DFT results

HSE06 on r²SCAN geometries run on InGaZnO4 in the amorphous state, O atom (bonded to 1 In and 2 Ga; 3.13 Å from the defect) at an O vacancy (charge +2; the missing O was bonded to 2 Ga and 1 Zn; nearest metals Ga at 1.6 Å, Zn at 1.9 Å, Zn at 2.5 Å, Ga at 2.8 Å and Zn at 3.1 Å) (remark: such values missed their lab check; a learned potential made the glass; includes a lasting rearrangement of the glass) finished: nuclear quadrupole coupling constant C_Q of ¹⁷O = 5.63 MHz